[LAK on r2SCAN geometries] amorphous Ga-Zn oxide (Ga:Zn = 1:1), Zn atom (bonded to 4 O; 3.89 Å from the defect) at interstitial H (charge +1; as a hydroxyl; nearest metals Ga at 2.2 Å, Zn at 2.4 Å, Zn at 2.5 Å, Zn at 2.6 Å and Ga at 2.7 Å) (remark: such values missed their lab check; a learned potential made the glass): C_Q (e²qQ/h) of ⁶⁷Zn = 9.9 MHz
[r2SCAN with semicore states] amorphous indium zinc oxide with an atomic In:Zn ratio of 1:1, Zn atom (bonded to 4 O at 1.91 to 2.06 Å), defect-free, quenched sample 4 (remark: such values missed their lab check; a learned potential made the glass): C_Q (e²qQ/h) of ⁶⁷Zn = 23.3 MHz